We ran ωB97X-D3(BJ) on gaseous SiEt⁺ (singlet, cation of: ethylsilicon) and found that its central atom–ligand distance d(Si–C) is 1.814 angstrom.